PBEsol gives Ga2PdYZn [I-4m2, tetragonal] a lowest optical phonon frequency at Γ (imaginary shown as negative) of 63.53 cm-1, an e-ph resistivity at 300 K (I ∥ ab) of 25.09 uOhm cm, a phonon contribution to the c-axis resistivity at 300 K of 21.21 uOhm cm, a λ_ep of 0.623 and a mean free path l_e of conduction electrons at 300 K of 5.062 nm.

PET-OMAD-S (machine-learned potential) predicts that Ge5Si3 [R3m] has a lowest optical phonon frequency at Γ (imaginary shown as negative) of 53.89 cm-1.

r²SCAN gives InNi6Ta [P4/mmm, tetragonal] a lowest optical phonon frequency at Γ (imaginary shown as negative) of 115.2 cm-1.

r2SCAN+D3(BJ)-ATM predicts that LuAlO3 [Imma] has a lowest optical phonon frequency at Γ (imaginary shown as negative) of 89.07 cm-1, a mean electronic dielectric constant ε_∞ of 3.902 and an orientationally averaged refractive index in the long-wavelength limit of 1.975. When LuAlO3 (Pnma) is measured, the refractive index is 1.94 (298 K, Ce-activated).

PBEsol gives In2TaNbO8 [P2] (-1.5% biaxial strain in the (010) plane) a lowest optical phonon frequency at Γ (imaginary shown as negative) of 112.3 cm-1, a mean electronic dielectric constant ε_∞ of 5.118 and an orientationally averaged refractive index in the long-wavelength limit of 2.262.

r²SCAN gives MgBr2 (magnesium bromide) [I-42d, tetragonal] (same cell size and shape as MgCl2) (remark: doubtful: it relaxed to a cell whose proportions differ from the given one's by over 8%) a lowest optical phonon frequency at Γ (imaginary shown as negative) of 61.11 cm-1, a mean electronic dielectric constant ε_∞ of 2.999, an orientationally averaged refractive index in the long-wavelength limit of 1.732 and a double refraction (n_e − n_o) of -0.001.

r²SCAN predicts that Cu3S2SbTe2 [Cmm2, orthorhombic] has a lowest optical phonon frequency at Γ (imaginary shown as negative) of -36.39 cm-1.

PET-OMat-S (machine-learned potential) gives Al4CuNiRh6 [I4/mmm, tetragonal] (under biaxial strain of -1.5% in the (100) plane) a lowest optical phonon frequency at Γ (imaginary shown as negative) of 67.51 cm-1.

SevenNet-l3i5 (machine-learned potential) gives Sr2SiSe5 [Cm] (on the lattice of Ba2SiSe5) a lowest optical phonon frequency at Γ (imaginary shown as negative) of 32.71 cm-1.

SevenNet-l3i5 (machine-learned potential) predicts that SrIr2P2 [P3221] has a lowest optical phonon frequency at Γ (imaginary shown as negative) of 57.37 cm-1.

r²SCAN gives Ga2GeSe [I-42d, tetragonal] (under an applied pressure of 4 GPa) a lowest optical phonon frequency at Γ (imaginary shown as negative) of 64.20 cm-1.

MACE-MPA-0 (machine-learned potential) predicts that WSe3 (tungsten triselenide) [Im-3, cubic] has a lowest optical phonon frequency at Γ (imaginary shown as negative) of 48.62 cm-1.